Task: estimate the HSE06 on r2SCAN geometries result for an O atom (bonded to 4 In; 3.35 Å from the defect) at interstitial H (charge -1; as H on metal; nearest metals Zn at 1.8 Å, In at 1.8 Å, In at 2.6 Å, In at 3.2 Å and Ga at 3.3 Å) in amorphous InGaZnO4 (remark: such values missed their lab check; a learned potential made the glass; usually not the lowest form at this charge; includes a lasting rearrangement of the glass; the sign means little, as η is near 1).
Answer: quadrupole coupling C_Q of ¹⁷O 1.68 MHz